Calculated properties

Compound; Case; Theory; Remark; Mean static permittivity; Static permittivity normal to the layers; Static permittivity along a; Static permittivity along b; Static permittivity along c
a (100) superlattice of rutile TiO2 and HfO2; 2 and 1 cation planes in turn, stress-free, space group Pnn2, the ideal rutile cell's axes, single domain at 0 K and fixed strain; r²SCAN+rVV10 with PBEsol's Born charges and ε∞; "this method missed its lab check; the rutile cell can't hold a distortion that may lower it; the cell is polar, so this may be a frozen ferroelectric's response; undoped rutile TiO2 comes out much too soft"; 58.8; 51.0; 51.0; 57.5; 68.1